DFT results

At the r²SCAN level, hexagonal VPt3 (space group P6_3/mmc) shows a spin polarization ratio near the Fermi energy of 49.45 %, a Hill shear modulus of 84.56 GPa, an E_Hill of 228.9 GPa, a second-order elastic constant C11 of 402.8 GPa, a second-order elastic constant C12 of 199.6 GPa and a second-order elastic constant C13 of 184.8 GPa. At the DFT-LDA level, orthorhombic SiO2 (space group Ama2) (at a pressure of 16 GPa) shows a computed band gap of 6.27 eV. Experiment gives SiO2 (phase not stated) at ambient pressure a band gap of 9.0 eV (300 K).